Within r²SCAN+rVV10, HfCl4 adsorbed on a full inhibitor layer of butanoic acid (bound by nPrCOOH + NH2* → C4H7O2* + NH3; 4.3 per nm²), less one molecule per cell, on amorphous Si3N4 with 4.3 NH2 and 4.3 NH per nm² (1.16 nm² cell) (remark: not checked against measurements; one patch of a glass that a learned potential made; the slab has a lower form) is found to have an energy of molecular adsorption, with negative values meaning bound of -1.49 eV.
An In atom (bonded to 5 O and 1 H; to 6 O without the defect; 2.24 Å from the defect) at an O vacancy holding two H (charge +2; as one H on metal and a hydroxyl; the missing O was bonded to 3 In and 1 Ga; nearest metals Ga at 1.8 Å, In at 2.3 Å, In at 2.3 Å, In at 2.3 Å and In at 3.5 Å) in amorphous InGaZnO_x (In/Ga/Zn molar ratio 5/1/3) was studied in r²SCAN (remark: not checked against measurements; a learned potential made the glass; without the cell's charged background, about 0.2 eV higher per unit of positive charge; with the core hole its sign may differ), where its initial-state In 1s core-level binding energy shift relative to the In average in the defect-free film equals 0.54 eV and its initial-state contribution to the In 1s binding energy shift, referenced to the same atom with no defect present equals 0.60 eV.
P21/c ZrO₂ co-doped with 6.25% Al and 6.25% Sc on the cation sublattice, charge-compensated by vacancies on 3.12% of O sites (zero pressure, one Zr₂₈Al₂Sc₂O₆₂ SQS) was studied in HSE, where its mean static dielectric constant at fixed strain equals 22.9, its lowest principal static κ at fixed strain equals 17.1, its intermediate principal component of the static permittivity tensor (clamped) equals 20.1 and its largest principal low-frequency dielectric constant, clamped (fixed strain) equals 31.4.
Within rev-vdW-DF2 on r²SCAN+rVV10 geometries, one Co atom on free-standing pristine monolayer 1H-MoTe2 (remark: the same calculation in r2SCAN+rVV10 missed its lab check) is found to have an E_sheet + E_free atom − E_sheet+atom at the most stable site of 3.89 eV and an ETS (through-sheet penetration, free atom = 0) of -1.65 eV.
H2O adsorbed on a full inhibitor layer of acetylacetone (enol) (bound by Hacac + OH* → C5H7O2* + H2O; 3.0 per nm²) on hydroxylated monoclinic ZrO₂ (1̄11) surface with a bridging OH density of 4.5 nm⁻² (1.33 nm² slab cell, gas phase at 10 Pa) was studied in transition-state theory on optB88-vdW//r²SCAN+rVV10 (remark: r2SCAN+rVV10 missed its lab check on layers' densities and losses), where its base-10 logarithm of the equilibrium fractional coverage of the intact adsorbate at 250 °C, without reactions equals -5.5.
B on Si's site next to interstitial H in 4H-SiC in P63mc (in its lowest form at each charge) was studied in HSE (remark: not checked against measurements), where its ΔEf (q = -1, EF = E_VBM) at a hydrostatic volume change ΔV/V0 = -1.5% equals -12 meV, its ΔEf (q = -1, EF = E_VBM) at a hydrostatic volume change ΔV/V0 = +1.5% equals 8 meV, its ΔE_form (+2% biaxial strain, (001) plane, q = -1, EF at VBM) equals 233 meV, its strain-induced shift in formation energy for charge state q = -1 with EF at the valence band maximum, uniaxial stress along [100], ε = -1% equals -140 meV and its strain-induced shift in formation energy for charge state q = -1 with EF at the valence band maximum, uniaxial stress along [100], ε = +1% equals 30 meV.
the gas-phase reaction ZnCl(OiPr) → ZnHCl + Me2CO was studied in transition-state theory on PBE0-D3(BJ) (remark: not checked against measurements), where its log10 of the first-order rate coefficient at the high-pressure limit, in s⁻¹, at 200 °C equals -1.4, its log10 of the first-order rate coefficient at the high-pressure limit, in s⁻¹, at 300 °C equals 1.2 and its log10 of the first-order rate coefficient at the high-pressure limit, in s⁻¹, at 400 °C equals 3.0.
The reaction HfCl4 → HfCl3* + Cl* at a full inhibitor layer of benzenethiol (bound by PhSH → C6H5* + S* + ½ H2; 2.0 per nm²), less one molecule per cell, on clean W(110) surface (1.48 nm² periodic slab model) was studied in r²SCAN+rVV10, where its TS bond length of the reacting Hf–Cl pair equals 3.38 Å and its TS bond length of the reacting Cl–W pair equals 3.34 Å.
the aqueous cleavage of the In-O bond of InF2(H2O)-OIn(OH)2(H2O) (a cluster model of In2O3) by HF with H3O⁺ (3 further explicit waters, etchant at 1 mol/L, its parts already together, an alternative to the lowest path found, a path on which the metal first binds the new group) was studied in LC-ωPBE-D3(BJ)/SMD//B3LYP-D4 (remark: this method missed its lab check; the metal has fewer neighbors than in many solids, so may react far more easily than its film; the metal may hold too few waters; ωB97M-V's barriers on metals are below measured ones; forms with a further bridge, which can be much lower, were left out), where its Gibbs free energy barrier at 25 °C (largest rise from the reactants or any preceding minimum) equals 64.3 kJ/mol.
Ti at the Σ3 (111)[11̄0] STGB in bcc Mo (on Mo sites, solute coverage 5.82 atoms/nm²) was studied in LAK + Landauer transport (remark: the same calculation in r2SCAN missed its lab check on pure metals' clean boundaries; the solute hardly binds there; the solute's site lies off the boundary plane; the functionals differ widely on the added resistance; may not be converged), where its ΔγGB (specific resistance change from the clean GB) equals 0.195 fΩ m², its area-normalized resistance equals 1.00 fΩ m², its mean probability of electron backscattering at the interface equals 53.8 % and its G/A (Landauer) equals 0.5369 ×10¹⁵ S/m².
A surface Ga atom (bonded to 5 O; 1.7 Å below the adsorbate-free surface's top heavy atom) beside the adsorbed product of the step HfCl4 → HfCl3* + Cl* on clean (010) surface of β-Ga₂O₃ (adsorption density 0.73 nm⁻²) was studied in r²SCAN ΔSCF on r²SCAN+rVV10 geometries (remark: its lab check passed, but had no case like this; the surface is metastable, as it has a lower form; its calibration, in a metal, may not carry over; the product may have lower forms), where its Ga 2p3/2 XPS binding energy referred to the vacuum level of the surface before adsorption and calibrated to a single measured peak equals 1123.91 eV.
gaseous SeH(NEt2) was studied in PBE0-D3(BJ), where its total dipole moment equals 1.37 D, its energy of the highest occupied molecular orbital equals -6.62 eV, its computed HOMO–LUMO gap equals 6.35 eV, its ZPVE equals 384.7 kJ/mol, its S° at T = 298 K equals 378 J/(mol K) and its harmonic wavenumber of the strongest infrared band equals 2954 cm-1.